Simulation summary

ZnBeTe2 (I-42d, No. 122) was studied in r²SCAN, where its volume equals 25.4 Å³/atom.
Within r²SCAN, Mg4Ga2N (I41/amd, No. 141) is found to have an energy of formation of -0.44 eV/atom.
Ti30W7N39 (P-31m, No. 162) was studied in r²SCAN, where its energy of formation equals -1.61 eV/atom.
In2SeS2 (I41md) was studied in DD-r²SCANH with spin-orbit coupling, where its calculated band gap equals 3.45 eV.
The (0 0 1) surface plane of Mg4Au5Hg2 (I4/mmm, No. 139) was studied in r²SCAN, where its work function equals 4.31 eV.
Ti4Hg2Zn3 (I4/mmm) was studied in r²SCAN (remark: the magnetic order is undecided), where its largest atomic moment equals 0.83 μB, its magnetisation equals 0.00 T, its size of the spin polarisation at Fermi level equals 0.00 % and its lead of parallel spins over the best other order equals -5 meV per magnetic atom.
The (1 1 0) surface plane of Mn7Si2B6 (I-4m2, No. 119) was studied in r²SCAN, where its surface energy equals 2.18 J/m2.
The (110) surface of YHfAu6 (P4mm) was studied in r²SCAN, where its surface energy equals 0.96 J/m2.
Lu2Te3 (C2/m) was studied in r²SCAN+rVV10, where its energy of formation equals -1.49 eV/atom.
The (1 1 0) surface plane of GdNi4Al (Cmmm, No. 65) was studied in r²SCAN (remark: on the GdNi side of (110), with the saddle 0.73 eV below the gas), where its barrier to splitting gaseous H2O in r2SCAN equals 0.00 eV.
Li5MgNbN4 (Pmmn, No. 59) was studied in r²SCAN, where its volume equals 10.4 Å³/atom.
The (001) surface of Ba2HfZrN4 (P4/nmm) was studied in r²SCAN, where its surface energy equals 0.59 J/m2.